- BiSbO4 in Cmmm, No. 65, neutral Bi vacancy, 24 atoms/cell: r2SCAN meta-GGA mean radial shift ⟨Δr⟩ of the defect's first neighbours (negative if inward) 0.003 Å, maximum displacement of a host atom from its unrelaxed position 0.308 Å
- Pd2In3 in P-3m1, (10-10) surface, 12.0 Å film: GGA-PBE average nearest-neighbor distance ⟨d_NN⟩ 2.750 Å, film thickness measured between the outermost atomic centers 10.86 Å, shortest interatomic contact 2.664 Å